Simulation summary

[HSEsol] Mn2Ta2CSi2 [I4/mmm] (remark: doubtful): G_VRH = 135.8 GPa, VRH-averaged elastic modulus E = 339.9 GPa, C11 = 480.3 GPa, C12 = 132.7 GPa, C13 = 79.48 GPa, C33 = 510.5 GPa
[PET-MAD-S 1.6 (machine-learned potential)] Hf₂Nb₂Si₃ [#12]: G_VRH = 77.42 GPa, VRH-averaged elastic modulus E = 196.7 GPa, Hill-averaged Poisson ratio = 0.270, longitudinal wave velocity of the polycrystalline aggregate = 5.406 km s⁻¹, isotropic aggregate VS = 3.033 km s⁻¹, Debye temperature from elastic constants = 385.8 K
[CHGNet 0.3.0 (machine-learned potential)] Ba₂MgMnO₆ [#225]: G_VRH = 41.79 GPa, VRH-averaged elastic modulus E = 110.5 GPa, C11 = 152.6 GPa, C12 = 79.48 GPa, C44 = 45.68 GPa, Hill-averaged Poisson ratio = 0.323
[DFT (PBEsol)] CrMn₂Ni [#225] (remark: doubtful: the cell is unstable against strain in DFT): G_VRH = 53.02 GPa, VRH-averaged elastic modulus E = 144.7 GPa, C11 = 195.9 GPa, C12 = 168.3 GPa, C44 = 118.6 GPa, Hill-averaged Poisson ratio = 0.364
[MACE-MPA-0 (machine-learned potential)] CuMg₂GaTe₄ [#121]: G_VRH = 15.89 GPa, VRH-averaged elastic modulus E = 42.24 GPa, C11 = 53.50 GPa, C12 = 33.63 GPa, C13 = 35.22 GPa, C33 = 55.54 GPa
[DFT (r2SCAN)] Cs₂BaZn₂Se₄ [#12]: G_VRH = 12.42 GPa, VRH-averaged elastic modulus E = 30.66 GPa, Hill-averaged Poisson ratio = 0.234, longitudinal wave velocity of the polycrystalline aggregate = 2.764 km s⁻¹, isotropic aggregate VS = 1.629 km s⁻¹
[PET-OMat-S (machine-learned potential)] CePtGa2 [Cmcm]: G_VRH = 49.86 GPa, VRH-averaged elastic modulus E = 127.4 GPa, Hill-averaged Poisson ratio = 0.277, longitudinal wave velocity of the polycrystalline aggregate = 3.984 km s⁻¹, isotropic aggregate VS = 2.212 km s⁻¹, Debye temperature from elastic constants = 273.3 K
[PET-OMat-S (machine-learned potential)] ordered LiSn₀.₅Ge₀.₅S₂ [#8]: G_VRH = 16.16 GPa, VRH-averaged elastic modulus E = 40.58 GPa, Hill-averaged Poisson ratio = 0.256, longitudinal wave velocity of the polycrystalline aggregate = 3.956 km s⁻¹, isotropic aggregate VS = 2.267 km s⁻¹, Debye temperature from elastic constants = 267.5 K
[SevenNet-l3i5+D3(BJ) (machine-learned potential)] Na₂H₄InO₄I [#129]: G_VRH = 12.60 GPa, VRH-averaged elastic modulus E = 33.51 GPa, C11 = 40.94 GPa, C12 = 26.55 GPa, C13 = 28.90 GPa, C33 = 46.28 GPa
[SevenNet-l3i5 (machine-learned potential)] Sr4Al2C [I41/amd]: G_VRH = 21.11 GPa, VRH-averaged elastic modulus E = 52.35 GPa, C11 = 61.02 GPa, C12 = 16.98 GPa, C13 = 23.00 GPa, C33 = 54.02 GPa
[GAM] ordered Ge₀.₅Sn₀.₅Te [#123]: G_VRH = 25.16 GPa, VRH-averaged elastic modulus E = 59.64 GPa, C11 = 62.96 GPa, C12 = 25.20 GPa, C13 = 6.08 GPa, C33 = 83.64 GPa
[MACE-MPA-0 (machine-learned potential)] Mg₅Pd₄Co [#123]: G_VRH = 36.49 GPa, VRH-averaged elastic modulus E = 96.09 GPa, C11 = 111.4 GPa, C12 = 77.20 GPa, C13 = 74.40 GPa, C33 = 111.5 GPa
[PET-OMat-S (machine-learned potential)] Fe₃Sn [#223]: G_VRH = 31.24 GPa, VRH-averaged elastic modulus E = 85.97 GPa, C11 = 243.1 GPa, C12 = 52.03 GPa, C44 = 11.31 GPa, Hill-averaged Poisson ratio = 0.376
[SevenNet-l3i5 (machine-learned potential)] Pd₇Ag₄ [#12]: G_VRH = 42.09 GPa, VRH-averaged elastic modulus E = 114.6 GPa, Hill-averaged Poisson ratio = 0.362, longitudinal wave velocity of the polycrystalline aggregate = 4.210 km s⁻¹, isotropic aggregate VS = 1.959 km s⁻¹, Debye temperature from elastic constants = 259.6 K
[MACE-MPA-0 (machine-learned potential)] Sn₉Si₂C [#156]: G_VRH = 16.06 GPa, VRH-averaged elastic modulus E = 43.15 GPa, C11 = 64.26 GPa, C12 = 36.10 GPa, C13 = 32.56 GPa, C33 = 85.02 GPa
[DFT (r2SCAN)] NiGeO3 [R32]: G_VRH = 111.0 GPa, VRH-averaged elastic modulus E = 286.1 GPa, C11 = 383.9 GPa, C12 = 165.7 GPa, C13 = 139.5 GPa, C33 = 380.3 GPa